[r2SCAN+rVV10] C10H16N2O8 (P-1): bulk elastic modulus = 21 GPa
[r2SCAN+rVV10] Y4PTe3 (Cmmm): bulk elastic modulus = 70 GPa
[r2SCAN] Zr5BSb3 (P6_3/mcm): bulk elastic modulus = 125 GPa
[r2SCAN+rVV10] C10H20CdN10O10 (P-1): bulk elastic modulus = 25 GPa
[r2SCAN] CrBiS2 (R-3m): bulk elastic modulus = 77 GPa
[r2SCAN] SnSrO3 (Imma): bulk elastic modulus = 162 GPa
[r2SCAN] AgY4 (I4/mmm): bulk elastic modulus = 46 GPa
[r2SCAN] ordered Hf1.5Zr2.5N (Ibam): bulk elastic modulus = 129 GPa
[r2SCAN] MnTeS (F-43m): bulk elastic modulus = 35 GPa
[r2SCAN] D1a Ni4W: bulk elastic modulus = 263 GPa
[r2SCAN] TiCuIn (Cmcm): bulk elastic modulus = 110 GPa
[r2SCAN] Li3NbO4 (P2/c): bulk elastic modulus = 100 GPa